DFT results

Task: estimate the HSE06 result for AlPtO4 (I41md, No. 109).
Answer: theoretical minimum direct energy gap 0.44 eV

Q: What does r²SCAN give for ZnHf2C (R3m, No. 160)?
A: The unscreened intraband plasma energy is 3.98 eV, the minimum unscreened plasma energy over polarizations is 2.54 eV, the energy of the lowest-lying plasmon is 17.06 eV, the localised surface plasmon Q factor (−ε1/ε2) for 633 nm light is 0.30, the solar absorptance αs (opaque) is 46 % and the daylight transmittance of a 10 nm film is 42 %.